Simulation summary

Crystal  Space group  Case  Method  Result  observed
Nd2PdPb  Pmn21  -  r²SCAN  density ρ 8.82 g/cm³; ΔE vs. competing phases 46 meV/atom; density of states at the Fermi level 0.49 per eV per atom  -
orthorhombic Cs$_3$Ca$_7$Cl$_2$F$_{15}$  Cmcm, no. 63  treated as non-magnetic  r²SCAN  density ρ 3.64 g/cm³; atomization energy per atom 5.03 eV per atom  -
orthorhombic Ni$_3$Pd$_5$Te  Amm2, no. 38  -  r²SCAN  density ρ 10.18 g/cm³; ΔE vs. competing phases 84 meV/atom; atomization energy per atom 4.14 eV per atom; density of states at the Fermi level 0.61 per eV per atom  -
Fe8Ti3O18  C2/m  -  r2SCAN+U  density ρ 4.13 g/cm³; ΔE vs. competing phases 59 meV/atom  -
WFe2CoP2  Pmn21  -  revTPSS  density ρ 10.33 g/cm³; density of states at the Fermi level 0.59 per eV per atom  -
tetragonal Ac$_2$Mo$_2$O$_7$  I4$_1$/a, no. 88  -  r2SCAN+U  density ρ 7.93 g/cm³; ΔE vs. competing phases 41 meV/atom  -
orthorhombic W$_3$C$_2$  Amm2, no. 38  -  r²SCAN  density ρ 16.52 g/cm³; ΔE vs. competing phases 60 meV/atom; atomization energy per atom 7.91 eV per atom; density of states at the Fermi level 0.21 per eV per atom  -
tetragonal Fe$_3$Ir$_4$Ga  P4$_2$/mmc, no. 131  -  r²SCAN  density ρ 15.46 g/cm³; ΔE vs. competing phases 3 meV/atom; atomization energy per atom 5.94 eV per atom; density of states at the Fermi level 0.27 per eV per atom  -
tetragonal ScWCu$_2$C  P4/nmm, no. 129  -  r²SCAN  density ρ 9.52 g/cm³; ΔE vs. competing phases 116 meV/atom; atomization energy per atom 5.67 eV per atom; density of states at the Fermi level 0.33 per eV per atom  -
rhombohedral ordered Ta$_{0.5}$Nb$_{0.5}$GeAs$_3$  R$\bar{3}$m, no. 166  -  r2SCAN+rVV10  density ρ 6.55 g/cm³; ΔE vs. competing phases 285 meV/atom; atomization energy per atom 4.26 eV per atom; density of states at the Fermi level 0.47 per eV per atom  -
tetragonal LiYO$_2$  I4$_1$/amd, no. 141  -  r²SCAN  density ρ 4.16 g/cm³; ΔE vs. competing phases 32 meV/atom; atomization energy per atom 5.99 eV per atom  LiYO2 (phase not stated): density 4.12 g/cm³
Ni2CuC2  P4/mbm  -  r²SCAN  density ρ 7.59 g/cm³; ΔE vs. competing phases 515 meV/atom; atomization energy per atom 5.17 eV per atom; density of states at the Fermi level 0.42 per eV per atom  -
TcMn2C  Pnma  -  PBEsol  density ρ 9.30 g/cm³; ΔE vs. competing phases 61 meV/atom; density of states at the Fermi level 0.94 per eV per atom  -
Cr7N  P4/nmm  -  r²SCAN  density ρ 6.57 g/cm³; ΔE vs. competing phases 8 meV/atom; atomization energy per atom 3.86 eV per atom; density of states at the Fermi level 0.07 per eV per atom  -
NaCl-type calcium selenide  -  -  r²SCAN  density ρ 3.78 g/cm³; ΔE vs. competing phases -388 meV/atom; atomization energy per atom 4.63 eV per atom  density 3.8 g/cm³, cohesive energy 185 kcal/mol
tetragonal ordered Ba$_{0.4}$Ca$_{0.6}$O  I4/mmm, no. 139  -  r²SCAN  density ρ 4.33 g/cm³; ΔE vs. competing phases 218 meV/atom; atomization energy per atom 5.27 eV per atom  -
HgTe  P-3m1  -  r2SCAN+rVV10  density ρ 8.05 g/cm³; ΔE vs. competing phases 97 meV/atom; atomization energy per atom 1.69 eV per atom; density of states at the Fermi level 0.03 per eV per atom  HgTe (F-43m): density 8.17 g/cm³, cohesive energy 1.64 eV per atom
YSi5  Pm  -  r²SCAN  density ρ 3.10 g/cm³; ΔE vs. competing phases 49 meV/atom; atomization energy per atom 4.85 eV per atom; density of states at the Fermi level 0.17 per eV per atom  -
orthorhombic Mn$_3$Pd  Pmmn, no. 59  -  r²SCAN  density ρ 7.65 g/cm³; ΔE vs. competing phases -13 meV/atom; atomization energy per atom 3.73 eV per atom; density of states at the Fermi level 0.32 per eV per atom  -
monoclinic Tc$_4$Os$_3$Al  C2/m, no. 12  treated as non-magnetic  r²SCAN  density ρ 14.54 g/cm³; atomization energy per atom 6.74 eV per atom; density of states at the Fermi level 0.639 per eV per atom  -
Ba2MoN2  I-4  -  r²SCAN  density ρ 3.83 g/cm³; atomization energy per atom 4.35 eV per atom; density of states at the Fermi level 0.43 per eV per atom  -
orthorhombic NaHgAs  Cmcm, no. 63  -  r2SCAN+rVV10  density ρ 6.42 g/cm³; ΔE vs. competing phases 38 meV/atom; atomization energy per atom 1.95 eV per atom  -
orthorhombic SrTcAs$_2$  Imm2, no. 44  -  r²SCAN  density ρ 6.21 g/cm³; ΔE vs. competing phases 87 meV/atom; atomization energy per atom 4.16 eV per atom; density of states at the Fermi level 0.33 per eV per atom  -
ZnHfN  P4/nmm  -  r²SCAN  density ρ 11.49 g/cm³; ΔE vs. competing phases 63 meV/atom; atomization energy per atom 5.42 eV per atom; density of states at the Fermi level 0.27 per eV per atom  -
Zr5CSb3  P63/mcm  -  r²SCAN  density ρ 7.70 g/cm³; ΔE vs. competing phases -11 meV/atom; atomization energy per atom 5.74 eV per atom; density of states at the Fermi level 0.69 per eV per atom  -
tetragonal TiSn$_2$As$_4$  I$\bar{4}$, no. 82  -  r2SCAN+rVV10  density ρ 5.26 g/cm³; ΔE vs. competing phases 273 meV/atom; atomization energy per atom 3.54 eV per atom  -
monoclinic calcium metavanadate (CaV$_2$O$_6$)  C2/m, no. 12  -  r2SCAN+rVV10  density ρ 3.26 g/cm³; ΔE vs. competing phases -7 meV/atom; atomization energy per atom 6.07 eV per atom  -
monoclinic LaAl$_3$Te$_6$  P2, no. 3  -  r2SCAN+rVV10  density ρ 4.90 g/cm³; ΔE vs. competing phases 17 meV/atom; atomization energy per atom 3.90 eV per atom  -
BiAl3Te6  P-1, no. 2  -  r2SCAN+rVV10  density ρ 5.01 g/cm³; ΔE vs. competing phases 61 meV/atom; atomization energy per atom 3.28 eV per atom  -
ZrTi2C  Cm  -  r²SCAN  density ρ 5.31 g/cm³; ΔE vs. competing phases 27 meV/atom; atomization energy per atom 6.21 eV per atom; density of states at the Fermi level 0.55 per eV per atom  -
beta-beryllium nitride  -  -  r2SCAN+rVV10  density ρ 2.71 g/cm³; atomization energy per atom 5.48 eV per atom  density 2.71 g/cm³ (β, hexagonal, theoretical density)
Nb2SeS2  P21/c  -  r2SCAN+rVV10  density ρ 5.85 g/cm³; ΔE vs. competing phases -14 meV/atom; atomization energy per atom 5.75 eV per atom; density of states at the Fermi level 0.11 per eV per atom  -